At the harmonic transition-state theory on RPBE//rev-vdW-DF2 level, the bond scission of adsorbed O3 that gives O2* and O* on ruthenium (10-15) (remark: it probably has a faster way to split; no saddle, as the path falls straight to the products; further bonds break past the saddle) shows a log10(kf/s⁻¹) at 200 °C of 8.5, a log10(kf/s⁻¹) at 300 °C of 9.2, a log10(kf/s⁻¹) at 400 °C of 9.6, a log10 of the reverse rate constant in s⁻¹ at 300 °C, per site at unit coverages of -18.0 and a log10 of the reaction probability per gas-surface collision at 300 °C of 0.0.
At the harmonic transition-state theory on RPBE//rev-vdW-DF2 level, H2* + Br* → HBr* + H* on the mixed nitrogen–titanium-terminated (100) surface of TiN (remark: freeing the products takes more than this barrier; a reactant or product has no intact minimum) shows a log10 of the forward rate constant in s⁻¹ at 200 °C, per site at unit coverages of -7.1, a log10 of the forward rate constant in s⁻¹ at 300 °C, per site at unit coverages of -3.7 and a log10 of the forward rate constant in s⁻¹ at 400 °C, per site at unit coverages of -1.3.
According to harmonic transition-state theory on r2SCAN+rVV10//rev-vdW-DF2, the reaction Mo(EtCp)2* + O* → Mo(cyclo[C(CHCH3)CHCHCHCH])(EtCp)* + OH* on Mo(110) (remark: the same calculation in rev-vdW-DF2 missed its lab check on barriers; the barrier may be too low, as DFT didn't follow the whole path) has a log10 of the forward rate constant in s⁻¹ at 200 °C, per site at unit coverages of -9.8, a log10 of the forward rate constant in s⁻¹ at 300 °C, per site at unit coverages of -6.0, a log10 of the forward rate constant in s⁻¹ at 400 °C, per site at unit coverages of -3.3 and a log10 of the reverse rate constant in s⁻¹ at 300 °C, per site at unit coverages of -0.9.
According to harmonic transition-state theory on RPBE//rev-vdW-DF2, the conversion of adsorbed CoCl2 and adsorbed aluminum into adsorbed AlCl and adsorbed CoCl on Co(0001) (remark: the saddle has no imaginary mode on a rigid slab; the saddle is only one stage's, and another may be higher; DFT didn't follow the whole path) has a log10 of the forward rate constant in s⁻¹ at 200 °C, per site at unit coverages of 12.1, a log10 of the forward rate constant in s⁻¹ at 300 °C, per site at unit coverages of 12.2, a log10 of the forward rate constant in s⁻¹ at 400 °C, per site at unit coverages of 12.3 and a log10 of the reverse rate constant in s⁻¹ at 300 °C, per site at unit coverages of 1.7.
At the harmonic transition-state theory on optB88-vdW//rev-vdW-DF2 level, the reaction SiH3CH3* → SiH2CH3* + H* on Si-terminated TiSi(210) (axes b < c < a) (remark: the same calculation in rev-vdW-DF2 missed its lab check on barriers) shows a log10(kf/s⁻¹) at 200 °C of 10.9, a log10(kf/s⁻¹) at 300 °C of 11.3, a log10(kf/s⁻¹) at 400 °C of 11.6, a log10 of the reverse rate constant in s⁻¹ at 300 °C, per site at unit coverages of 10.3 and a log10 of the reaction probability per gas-surface collision at 300 °C of 0.0.
At the harmonic transition-state theory on r2SCAN+rVV10//rev-vdW-DF2 level, the elementary step Ir(cyclo[CCHCHCHCH])(CH2CHCHCH2)(ads) → Ir(CH2CHCHCH2)(ads) + cyclo[CCHCHCHCH](ads) on the Ir(211) surface (remark: the same calculation in rev-vdW-DF2 missed its lab check on barriers) shows a log10(kf/s⁻¹) at 200 °C of -3.3, a log10(kf/s⁻¹) at 300 °C of -0.4, a log10(kf/s⁻¹) at 400 °C of 1.7 and a log10 of the reverse rate constant in s⁻¹ at 300 °C, per site at unit coverages of -0.7.
According to harmonic transition-state theory on RPBE//rev-vdW-DF2, the reaction AlCl3* + NiCl2* → AlCl4* + NiCl* on Al/Ni-terminated NiAl(110) (remark: only an estimate, as no saddle converged; further bonds break past the saddle) has a log10 of the forward rate constant in s⁻¹ at 200 °C, per site at unit coverages of 4.1, a log10 of the forward rate constant in s⁻¹ at 300 °C, per site at unit coverages of 5.4, a log10 of the forward rate constant in s⁻¹ at 400 °C, per site at unit coverages of 6.3 and a log10 of the reverse rate constant in s⁻¹ at 300 °C, per site at unit coverages of 9.0.
According to harmonic transition-state theory on RPBE//rev-vdW-DF2, the reaction cyclo[CCHCHCHCHCH]* → cyclo[CCCHCHCHCH]* + H* on Mo/N-terminated β-Mo2N(001) has a log10(kf/s⁻¹) at 200 °C of 9.8, a log10(kf/s⁻¹) at 300 °C of 10.4, a log10(kf/s⁻¹) at 400 °C of 10.9 and a log10 of the reverse rate constant in s⁻¹ at 300 °C, per site at unit coverages of 8.4.